Simulation summary

Within rev-vdW-DF2, trigonal Mo4SSeTe6 (P3m1) (+2.25% uniaxial strain parallel to [11-20]) is found to have an elastic strain energy of 4.265 meV atom⁻¹ and a stress along the uniaxial loading direction (positive for tension) of 2.597 GPa.

Within Stillinger-Weber (force field), trigonal ordered Cd0.5Hg0.5S (P3m1) (biaxially strained by +2.4% in the (10-10) plane) is found to have an elastic strain energy of 10.50 meV atom⁻¹ and a mean in-plane stress (negative in compression) of 2.767 GPa.

orthorhombic GeO6Si2 (C222) (biaxially strained by -2% in the (010) plane) was studied in PBEsol, where its elastic strain energy equals 6.578 meV atom⁻¹ and its mean in-plane stress (negative in compression) equals -3.512 GPa.

Within MACE-MPA-0 (machine-learned potential), Pb2ZrHfO6 (Pmm2) (-1% biaxial strain in the (001) plane) is found to have an elastic strain energy of 1.893 meV atom⁻¹ and a mean in-plane stress (negative in compression) of -1.983 GPa.

monoclinic Ni3SbSn3 (Cm) ((100) in-plane biaxial strain of +1.5%, no out-of-plane cell relaxation) was studied in PET-OMat-S (machine-learned potential), where its elastic strain energy equals 5.794 meV atom⁻¹ and its mean in-plane stress (negative in compression) equals 3.216 GPa.

monoclinic Nb3W4 (Cm) (+1.5% shear deformation between [010] and [001]) was studied in PBE, where its elastic strain energy equals 1.288 meV atom⁻¹ and its shear component of the stress tensor equals 1.623 GPa.

Within PET-MAD-S 1.6 (machine-learned potential), monoclinic IrPtSi4Ti2 (Pm) (+0.5% uniaxial strain parallel to [010]) is found to have an elastic strain energy of 0.144 meV atom⁻¹ and a stress along the uniaxial loading direction (positive for tension) of 0.628 GPa.

monoclinic NbSe5Te3W3 (Cm) (biaxially strained by +2% in the (100) plane) was studied in PBE+D3(BJ), where its elastic strain energy equals 9.317 meV atom⁻¹ and its mean in-plane stress (negative in compression) equals 3.481 GPa.

Within PBE, orthorhombic CSiSnTa (Pmm2) ((001) in-plane biaxial strain of -2.4%, no out-of-plane cell relaxation) (remark: doubtful) is found to have an elastic strain energy of 16.73 meV atom⁻¹.

orthorhombic CoNiRuSi6 (Imm2) (biaxially strained by -0.5% in the (001) plane) was studied in PET-OMat-S (machine-learned potential), where its elastic strain energy equals 0.506 meV atom⁻¹ and its mean in-plane stress (negative in compression) equals -1.152 GPa.

Within MACE-MPA-0 (machine-learned potential), orthorhombic ordered Sc0.5In0.5N (Pmn21) (+1.6% uniaxial strain parallel to [001]) is found to have an elastic strain energy of 1.034 meV atom⁻¹ and a stress along the uniaxial loading direction (positive for tension) of 1.378 GPa.

Within PET-OMat-S (machine-learned potential), WC-type NNb (biaxially strained by +1.2% in the (10-10) plane) is found to have an elastic strain energy of 7.100 meV atom⁻¹ and a mean in-plane stress (negative in compression) of 8.251 GPa.